At the RPBE//rev-vdW-DF2 level, vanadium tetrachloride (space group P2₁/c, monoclinic) (remark: not checked against measurements; open d shells are described poorly without a U) shows a harmonic free energy of formation at 200 °C (from solid V and Cl2 gas at 1 bar) of -0.862 eV/atom, a harmonic free energy of formation at 300 °C (from solid V and Cl2 gas at 1 bar) of -0.808 eV/atom and a harmonic free energy of formation at 400 °C (from solid V and Cl2 gas at 1 bar) of -0.755 eV/atom.

At the rev-vdW-DF2 level, tungsten oxytetrachloride (space group I4, tetragonal) (remark: not checked against measurements; has imaginary modes) shows a harmonic free energy of formation at 200 °C (from solid W and O2 gas at 1 bar and Cl2 gas at 1 bar) of -1.027 eV/atom, a harmonic free energy of formation at 300 °C (from solid W and O2 gas at 1 bar and Cl2 gas at 1 bar) of -0.962 eV/atom and a harmonic free energy of formation at 400 °C (from solid W and O2 gas at 1 bar and Cl2 gas at 1 bar) of -0.898 eV/atom.

According to rev-vdW-DF2, intermetallic MoAl₁₂ (space group Im3̄, cubic) (remark: not checked against measurements) has a harmonic free energy of formation at 200 °C of -0.111 eV/atom, a harmonic free energy of formation at 300 °C of -0.109 eV/atom and a harmonic free energy of formation at 400 °C of -0.107 eV/atom.

According to r2SCAN+rVV10//rev-vdW-DF2, Nb₅P₃ (niobium phosphide) (space group Pnma, orthorhombic) (remark: not checked against measurements) has a harmonic free energy of formation at 200 °C (from solid Nb and black phosphorus) of -0.974 eV/atom, a harmonic free energy of formation at 300 °C (from solid Nb and black phosphorus) of -0.967 eV/atom and a harmonic free energy of formation at 400 °C (from solid Nb and black phosphorus) of -0.961 eV/atom.

According to r2SCAN+rVV10//rev-vdW-DF2, A15 trivanadium silicide (space group Pm3̄n, cubic) (remark: not checked against measurements) has a harmonic free energy of formation at 200 °C of -0.511 eV/atom, a harmonic free energy of formation at 300 °C of -0.509 eV/atom and a harmonic free energy of formation at 400 °C of -0.506 eV/atom.

According to r2SCAN+rVV10//rev-vdW-DF2, cubic niobium carbide (remark: not checked against measurements) has a harmonic free energy of formation at 200 °C of -0.685 eV/atom, a harmonic free energy of formation at 300 °C of -0.684 eV/atom and a harmonic free energy of formation at 400 °C of -0.684 eV/atom.

At the rev-vdW-DF2 level, titanium tetrafluoride (space group Pnma, orthorhombic) (remark: not checked against measurements; has imaginary modes) shows a harmonic free energy of formation at 200 °C (from solid Ti and F2 gas at 1 bar) of -3.129 eV/atom, a harmonic free energy of formation at 300 °C (from solid Ti and F2 gas at 1 bar) of -3.067 eV/atom and a harmonic free energy of formation at 400 °C (from solid Ti and F2 gas at 1 bar) of -3.007 eV/atom.

At the r2SCAN+rVV10//rev-vdW-DF2 level, Ti₃B₄ (titanium boride) (space group Immm, orthorhombic) (remark: not checked against measurements) shows a harmonic free energy of formation at 200 °C of -1.001 eV/atom, a harmonic free energy of formation at 300 °C of -0.997 eV/atom and a harmonic free energy of formation at 400 °C of -0.992 eV/atom.